Calculated properties

2H-MoS2 (P63/mmc) with Sb on 1% of the S sites (3.7×10²⁰ cm⁻³), bulk layered crystal, periodic array of neutral dopants, at the undoped r2SCAN+rVV10 lattice, no spin-orbit coupling / LAK on r²SCAN+rVV10 geometries (remark: the same calculation in HSE06 missed its lab check) / computed change in the band gap on doping (between the host-like band edges) -0.043 eV
Ta-doped InGaZnO4 (R3m, 11.1% of Zn sites substituted, 1.4×10²¹ cm⁻³), crystal with separate Ga and Zn layers, neutral dopants in a periodic supercell, undoped r2SCAN lattice parameters, Cs site symmetry, without SOC / HSE06 on r²SCAN geometries (remark: this method missed its lab check; another form is close in energy, and other methods may prefer it) / computed change in the band gap on doping (between the host-like band edges) -0.131 eV